{"compound": "silicon (100) surface in the 2×1 reconstruction with one chlorine atom at each end of every dimer", "system": "etch step (*Si)2(*SiCl)Si• + COF2(g) → (*Si)2(*SiCl)SiF + COF(g) (the dangling bond taking F from COF2), 1.18 nm² cell", "method": "r²SCAN+rVV10", "dipole change Δμ per cell along the outward surface normal (TS minus starting surface) [e Å]": 0.06, "Hirshfeld atomic charge q(Si) of the reacting atom at the TS [e]": 0.09, "Hirshfeld atomic charge q(C) of the reacting atom at the TS [e]": 0.30, "Hirshfeld atomic charge q(F) of the reacting atom at the TS [e]": -0.12}
{"compound": "α-cristobalite SiO2(101) with 4.9 single silanols per nm²", "system": "etch step (*O)3Si(OCH3) + H2O(g) → (*O)2Si(OCH3)(OH) + *OH (H2O breaking the Si-O back bond), 1.63 nm² cell", "method": "r²SCAN+rVV10", "shift in the cell's outward dipole moment in the adsorbed-product state, referenced to the surface before the step [e Å]": 0.09}